Simulation summary

| Formula | Space group | Method | Remark | Result | experimental value |
|---|---|---|---|---|---|
| Cd7SeTe6 | R3m | GGA-PBEsol | - | elastic modulus C13 29.05 GPa; elastic modulus C33 69.08 GPa; elastic modulus C44 12.34 GPa; Poisson's ratio (Hill) 0.349; longitudinal acoustic velocity (polycrystalline average) 3.248 km s⁻¹; aggregate shear-wave velocity V_S 1.565 km s⁻¹ | - |
| Mg2Zn3Se5 | R3m | HSE | - | computed E_gap 2.65 eV | - |
| Nb5V | Cmmm | GGA-PBEsol | without LO-TO splitting | top zone-centre optical mode 232 cm⁻¹ | - |
| WV2Si6 | C222 | r²SCAN | - | Debye temperature from elastic wave velocities 714.3 K | - |
| PdAl2 | Fm-3m | LDA | without LO-TO splitting | top zone-centre optical mode 288 cm⁻¹ | - |
| CsK5Bi2 | P3m1 | PET-MAD-S 1.6 (machine-learned potential) | - | Voigt–Reuss–Hill shear modulus 6.53 GPa; VRH-averaged elastic modulus E 16.29 GPa; elastic modulus C11 21.54 GPa; elastic modulus C12 8.72 GPa; elastic modulus C13 4.16 GPa; elastic modulus C33 19.97 GPa | - |
| zirconium monotelluride | P4/nmm | r2SCAN+D3(BJ) | - | cell parameter a 3.776 Å; unit-cell edge length c 7.043 Å; theoretical density 7.237 g/cm3; average nearest-neighbor distance 2.937 Å; shortest Zr–neighbor distance in the first coordination shell 2.937 Å; maximum first-shell Zr–neighbour separation r_max 3.228 Å | - |
| HfAuCuAl | F-43m | r2SCAN+SOC | - | formation energy -0.44 eV/atom | - |
| CdScSbTe | R3m | PET-OMat-S (machine-learned potential) | - | formation energy -0.47 eV/atom | - |
| LaIrGe | P-6m2 | HISS+SOC | - | computed E_gap 0.00 eV | LaIrGe (tI12 (LaPtSi), I41md): band gap 0 eV (a metal, no gap) |
| Sn4GeSe5 | R-3m | MACE-MPA-0 (machine-learned potential) | without LO-TO splitting | top zone-centre optical mode 158 cm⁻¹ | - |
| Ba2AgCuAs2 | P-6m2 | MS1 | - | volume 26.6 A^3/atom | - |